At the r²SCAN level, F at the Σ5 (210)[001] symmetric tilt grain boundary in fcc Rh (interstitial, 1.24 solute atoms per nm²) shows a shortest F–Rh interatomic distance of 2.15 Å, a Q_Bader of solute F of -0.70 e and an expansion normal to the boundary relative to the clean boundary of 0.07 Å.